When a regular arsenic-arsenic bond near the interface of Al₂O₃ with the arsenic-terminated (001) face of GaAs (1.5 Å into the GaAs from interface 2, the lower As-terminated (001) face of GaAs against Al2O3, at a site bonded to 1 Al + 1 As + 2 Ga, Fermi level at the VBM of GaAs) is calculated with r²SCAN (remark: one site in one model; a charge may be bound only by the small cell; not checked against measurements), the formation energy referenced to the neutral as-built site, charge state -1 is 0.97 eV.